monoclinic Cd2OS(010) slab (space group No. 8), 7.7 Å film by r²SCAN → electron affinity 4.5 eV
rhombohedral CaS2C2O6F6 (space group No. 148), 2D sheet, 2 layers by r²SCAN+D3(BJ) → electron affinity 0.9 eV
orthorhombic SrSiO3(010) slab (space group No. 33), 11.3 Å film by LDA → electron affinity 1.4 eV
hexagonal LaHBr2 (space group No. 194), 2D sheet, 2 layers by vdW-DF2 → electron affinity 4.0 eV
tetragonal Sr4BiTe2Br(100) slab (space group No. 139), 16.4 Å film by HISS+SOC → electron affinity 2.2 eV
trigonal ScAgSe2(10-10) slab (space group No. 164), 16.7 Å film by MVS → electron affinity 4.6 eV
CaTiF6 (space group C2/m), (100) surface, 12.3 Å film by r²SCAN → electron affinity 4.6 eV
orthorhombic Rb2PdSe2(100) slab (space group No. 71), 7.6 Å film by HSE06 → electron affinity 2.1 eV
tetragonal Na2TlPO4(100) slab (space group No. 121), 14.1 Å film by PBEsol → electron affinity 3.3 eV
Cd2HgTe3, thin film exposing the (010) face, about 14 Å thick ({110} on the underlying cubic axes), with S for the outermost Te by HISS → electron affinity 4.3 eV
trigonal Hg3S2Se(11-20) slab (space group No. 156), 8.4 Å film by LDA (remark: doubtful: the cells may differ in a second way, such as a distortion that only some of them made, so their differences needn't come from the stated change) → electron affinity 5.1 eV
monoclinic Al2NP(010) slab (space group No. 8), 5.2 Å film by r²SCAN+D4 → electron affinity 4.1 eV
HfSnPtSe6, sheet by HISS → electron affinity 4.6 eV
orthorhombic YCuO3(100) slab (space group No. 62), 9.3 Å film by r²SCAN → electron affinity 5.6 eV
trigonal Ba2SrS3(10-10) slab (space group No. 164), 3.8 Å film by HSE06 → electron affinity 1.8 eV
Ba2CaB2S6 (space group C2/m), (100) surface, 14.9 Å film by r²SCAN → electron affinity 2.0 eV
Cu2SnCl6, sheet by HSE12s → electron affinity 4.4 eV
SnSSe, neutral S-on-Se antisite in a sheet, 24-atom cell by MS0 → electron affinity 5.1 eV
Cs2CuBrCl6 (space group I4/mmm), (100) surface, 3.7 Å film by PBEsol → electron affinity 5.9 eV
orthorhombic Ag3PSe4(100) slab (space group No. 31), 11.8 Å film by HSE06 → electron affinity 3.8 eV
monoclinic Cs2GeSeTe(010) slab (space group No. 11), 4.4 Å film by PBEsol → electron affinity 1.7 eV
hexagonal YSeF(10-10) slab (space group No. 194), 7.0 Å film by vdW-DF-cx → electron affinity 3.9 eV
monoclinic CaV2O6(001) slab (space group No. 15), 11.1 Å film by LDA → electron affinity 4.6 eV
monoclinic SrTeO4(010) slab (space group No. 13), 12.1 Å film by PBEsol+D3 → electron affinity 3.4 eV